Calculated properties

Calculations on NiTi<sub>2</sub>O<sub>5</sub> (space group Cmcm) with r²SCAN+DMFT at 600 K with no U on the anions, paramagnetic, at long wavelengths yield a static electronic refractive index (DFT+DMFT) of 2.275.
With r2SCAN meta-GGA, we obtain for rock-salt lanthanum monotelluride an E<sub>form</sub> of -1.8 eV atom⁻¹. In the lab, it shows a formation enthalpy of -279.2 kJ/mol, or -1.447 eV/atom (298 K, Knudsen effusion mass spectrometry).
With r²SCAN+U, we obtain for Mo2Si4O7(PO4)4 (space group P-1) an E<sub>form</sub> of -2.6 eV atom⁻¹.
With r²SCAN+rVV10, we obtain for Zn<sub>3</sub>InAlSe<sub>6</sub> (space group R3) a total magnetic moment per atom of 0.0 Bohr magnetons per atom.
Calculations on YPd4AuAl2 (space group I4/mmm) with r2SCAN meta-GGA yield a volumetric mass density of 9.89 g cm⁻³, a formation energy with respect to competing phases of 0 meV/atom, a cohesive energy of 4.81 eV atom⁻¹ and a density of states at the Fermi energy of 0.21 per eV per atom.
With DD-r²SCANH with spin-orbit coupling, we obtain for Ca<sub>3</sub>SnN<sub>3</sub> (space group R-3) a theoretical band-gap energy of 2.1 eV.
With r²SCAN+D4, we obtain for MoO<sub>2</sub>Br<sub>2</sub> (molybdenum dibromide dioxide) (space group Cc) an E<sub>form</sub> of -1.4 eV atom⁻¹. When MoO2Br2 (phase not stated) is measured, the formation enthalpy is -150.4 kcal/mol (298 K).
With the Boltzmann equation for a metal (on r²SCAN's electron-phonon coupling, with PBEsol's spin-orbit correction), we obtain for Sc<sub>4</sub>AsTe<sub>3</sub> (space group Cmmm) a r2SCAN electron mean free path at 300 K, including any spin-orbit correction of 5.3 nm, a phonon-limited electrical resistivity at 300 K (r2SCAN, including any spin-orbit correction) of 45.52 μΩ-cm, a 300 K resistivity of 8-nm-wide square nanowires from r2SCAN, corrected for spin-orbit interaction where applicable of 58.4 μΩ-cm, a Drude relaxation time at 300 K (r2SCAN, with any spin-orbit correction) of 12.4 fs, a ρ<sub>max</sub>/ρ<sub>min</sub> over crystal directions of 1.67 and an electrical resistivity due to phonon scattering at 300 K along the least resistive direction of 37.45 μΩ-cm.